Q: What does DFT (LDA) give for the (001) surface of VMo2 [I4/mmm] (4.6 Å thick)?
A: The net magnetic moment is 0.00 μB/atom.

Q: What does DFT (r2SCAN) give for Mn6GeSn [Pm-3]?
A: The net magnetic moment is 2.82 μB/atom.

Task: estimate the DFT (PBEsol) result for the (11-20) surface of TaCrB4 [P6/mmm] (7.6 Å thick).
Answer: net magnetic moment 0.09 μB/atom

Q: What does HISS give for the (100) surface of CoPtNi2 [I-4m2] (7.2 Å thick) (remark: doubtful: the cells may be in different spin or electronic states, so their differences needn't come from the stated change)?
A: The net magnetic moment is 1.17 μB/atom.

Task: estimate the HISS result for K2MnCl4Br2 [I4/mmm].
Answer: net magnetic moment 0.33 μB/atom

Task: estimate the hybrid DFT (HSE06) result for GdAl2Si2 [P-3m1].
Answer: net magnetic moment 1.44 μB/atom

Q: What does MS-B86bl give for TiVWFe9 [R3m] (remark: doubtful)?
A: The net magnetic moment is 0.68 μB/atom.

Task: estimate the HSEsol result for the (110) surface of Y2CoZn [P4/mmm] (4.8 Å thick).
Answer: net magnetic moment 0.18 μB/atom

Q: What does hybrid DFT (HSE06) give for TbGa2 [P6/mmm]?
A: The net magnetic moment is 2.08 μB/atom.

Q: What does r²SCAN+D3(BJ) give for Zr2VS4Te2 [Cm]?
A: The net magnetic moment is 0.15 μB/atom.

Q: What does DFT (PBEsol) give for the (100) surface of NaFeF3 [Pnma] (5.7 Å film)?
A: The net magnetic moment is 0.80 μB/atom.

Task: estimate the MS-PBEl result for VMn2Co [Fm-3m] (remark: doubtful).
Answer: net magnetic moment 1.09 μB/atom

Q: What does hybrid DFT (HSE06) give for the (100) surface of Hf2TiGa2 [P4/mbm] (6.9 Å film)?
A: The net magnetic moment is 0.48 μB/atom.

Task: estimate the TASK result for the (10-10) surface of FePt3 [P63/mmc] (9.5 Å thick).
Answer: net magnetic moment 1.23 μB/atom

Task: estimate the DFT (PBEsol) result for BaAgVTe3 [P21/m].
Answer: net magnetic moment 0.34 μB/atom

Task: estimate the DFT (r2SCAN) result for the (11-20) surface of Mn2ZnC [R3m] (7.0 Å thick).
Answer: net magnetic moment 1.40 μB/atom